Computed values

monoclinic F4Na2Pd in P21/c by r2SCAN+rVV10 => net magnetic moment 0.0 μB/atom
tetragonal Al3Li2Ni in P4/mmm by PBE => volume 14 Å³/atom
rhombohedral Ag2Au2BaSb2 in R-3m by r2SCAN => formation energy -0.3 eV/atom
tetragonal Al2InLu in P4/mmm by PBE => volume 20 Å³/atom
trigonal S2SnSr in P31 by r2SCAN+rVV10 => density 4.22 g/cm³, cohesive energy 4.35 eV/atom
orthorhombic HfIrSi in Pnma by PBEsol with the coupling to phonons => Sommerfeld coefficient γ 7.44 mJ/(mol K²)
cubic As2N4Zn in Fd-3m, temperature: 300, bands: hse06, carriers: electrons, doping: 19 by r2SCAN's bands fitted to HSE06's (with spin-orbit coupling) => band gap of the bands used, in HSE06 with spin-orbit coupling 2.87 eV
CHAsO in Pmn21 by r2SCAN => net magnetic moment 0.0 μB/atom
β-HNb by isotropic Eliashberg theory in PBEsol => superconducting temperature by isotropic Eliashberg theory 0.0 K
trigonal Hf2O in P-3m1 by PBEsol => logarithmic mean energy of the phonons that couple 21.0 meV, product of λ and the phonons' mean square energy 254 meV²
rhombohedral Br2SZr4 in R3m by r2SCAN => density 5.61 g/cm³, cohesive energy 5.25 eV/atom, states at Fermi level 0.321 per eV per atom
orthorhombic H3K2Pd in Cmcm by r2SCAN+rVV10 => net magnetic moment 0.0 μB/atom
orthorhombic Cl4FInZr in Pmmn by r2SCAN+rVV10 => formation energy -2.2 eV/atom
orthorhombic BrF2SnTl in Amm2 by rev-vdW-DF2 => net magnetic moment 0.0 μB/atom
Ag6In2H in Fm-3m by r2SCAN => formation energy 0.1 eV/atom
tetragonal AuPd2Tl in I4/mmm by r2SCAN => volume 17 Å³/atom
orthorhombic BF4Na in Pmn21 by r2SCAN => density 2.57 g/cm³, energy above competing phases 8 meV/atom, cohesive energy 4.97 eV/atom; vs observed: BF4Na (orthorhombic, Cmcm): density 2.47 g/cm³
cubic In5Na4Sn29 in F-43m by a learned potential, on a structure that the potential relaxed and DFT didn't => volume by a learned potential, on a structure that it relaxed and DFT didn't 35.09 Å³ per atom, formation energy by a learned potential, on a structure that it relaxed and DFT didn't -0.004 eV per atom, energy above rivals by a learned potential, on a structure that it relaxed and DFT didn't 72 meV per atom
tetragonal BiOCl in P4/nmm by r2SCAN => electronic permittivity by r2SCAN 5.54
hexagonal MoNP in P63mc by r2SCAN => calculated least direct gap 1.42 eV
trigonal ordered LiI0.5Br0.5 in P3m1 by r2SCAN => electronic permittivity 3.12
cubic GaInPt in F-43m by r2SCAN, from the optical spectrum => plasma energy of the free electrons 8.06 eV
orthorhombic ordered In1.5Al0.5F3 in Pnnm by r2SCAN => net magnetic moment 0.0 μB/atom
tetragonal LiSbTh in P4/nmm by r2SCAN => formation energy -0.8 eV/atom